We ran r2SCAN+rVV10 on the rhombohedral ordered Sn0.4Ge0.6Te (10-14) surface (R3m, #160) and found that its E_surf is 0.4 J m⁻².
When hexagonal NF3 (trifluoramine) (P6_3mc, #186) is calculated with the Bethe-Salpeter equation for an X-ray absorption spectrum (on r2SCAN's bands), the Bethe–Salpeter F 1s photoabsorption cross section at the lowest-energy peak is 4.80 Mb.
We ran strained cells' stresses (r2SCAN) on tetragonal Ge1 In2 S1 (I-42d, #122) (temperature: 900, bands: hse06, carriers: holes, doping: 19) and found that its longitudinal elastic modulus (AMSET input) is 82 GPa.
We ran hybrid DFT (HSE06) on orthorhombic Al1 Cu1 Hg1 Te3 (P222_1, #17) and found that its magnetization M is 0.0 Bohr magnetons per atom.
When orthorhombic Mo2 S6 W1 (Cmcm, #63) (temperature: 300) is calculated with Boltzmann equation in r2SCAN+rVV10 (remark: relaxed again to a volume 8% larger than its try's), the Tr(κL)/3 at 300 K from DFT (r2SCAN) and the Boltzmann transport equation is 46.96 W/(m K), the smallest principal value of the lattice thermal conductivity tensor at 300 K from r²SCAN with van der Waals interactions is 3.35 W/(m K), the max/min LTC anisotropy at 300 K (DFT-r2SCAN + BTE) is 20.85, the mean relative phonon linewidth at 300 K (dispersion-corrected r2SCAN) is 0.2 % and the Wigner coherence term as a fraction of the total lattice thermal conductivity at 300 K (r2SCAN, Boltzmann transport) is 0.22 %.
We ran r2SCAN+rVV10 on Ta3As2 (I4/mmm) and found that its bulk modulus B0 is 117 GPa.
We ran r2SCAN+rVV10 on hexagonal As2S3 (arsenious sulfide) (P6_3, #173) and found that its bulk modulus B0 is 18 GPa. When As2S3 (amorphous) is measured, the bulk modulus is 13 GPa.
When orthorhombic C1 La2 N10 Si6 Th1 (Cmm2, #35) is calculated with derived from first-order quasi-harmonic phonons in HSE06 (with r2SCAN's k-mesh correction), the HSE06-calculated strength of the thermoelastic relaxation at 300 K is 2.25 parts per thousand.
We ran DFT (r2SCAN) on orthorhombic Al4 B2 Mo2 Ru1 (Pmmm, #47) and found that its formation energy is -0.5 eV/atom.
We ran DFT (r2SCAN) on Hf2TiO6 (C2/c) and found that its static dielectric constant is 18.
When rhombohedral Al2 Mg1 Mn1 O6 (R3, #146) is calculated with r2SCAN+U, the mass density is 4.23 g cm⁻³ and the energy above the convex hull of competing phases is 42 meV/atom.
We ran DFT (r2SCAN) on RbTiO(NO3)3 (P21) and found that its ε_inf is 2.65.